First-principles data

reaction [Cu(H2O)6]²⁺ + CH3O3S⁻ ⇌ [Cu(CH3O3S)(H2O)5]⁺ + H2O in aqueous solution, ligand, in any protonation state: methanesulfonate
functional: r2SCAN-D4/SMD//B3LYP-D4 with no outer waters
remark: the same calculation in ωB97M-V/SMD missed its lab check; the method's mean absolute error on like measurements is 8.8 log units
log10 of the binding constant at 25 °C: 3.5

[Ru(H2O)6]³⁺(aq) + C7H3NO4²⁻(aq) ⇌ [Ru(C7H3NO4)(H2O)3]⁺(aq) + 3 H2O, ligand, in any protonation state: dipicolinate
functional: PBE0-D3(BJ)/SMD//B3LYP-D4 with 12 explicit outer waters
remark: the same calculation in ωB97M-V/SMD missed its lab check; the method's mean absolute error on like measurements is 2.2 log units; a structure keeps a stray imaginary mode
log10 of the binding constant at 25 °C: 21.1